DFT results

the gas-phase addition OsO4 + BCl3 → OsO3(BCl2O)Cl
functional: ωB97X-D3(BJ)
Hirshfeld charge on the Os in the product: 0.92 e
Hirshfeld charge on the B in the product: 0.19 e